According to r2SCAN+rVV10, the reaction O-H* + HfCl4 → O-HfCl3* + HCl at a full inhibitor layer of aniline (bound by aniline + NH2* → C6H6N* + NH3; 3.8 per nm²) on aminated monoclinic HfO2(001), with 3.8 bridging NH2 and 3.8 bridging OH per nm² (1.06 nm² cell) (remark: not checked against measurements; the slab has a lower form) has a reaction energy from the separated reactants to the separated products of -0.17 eV.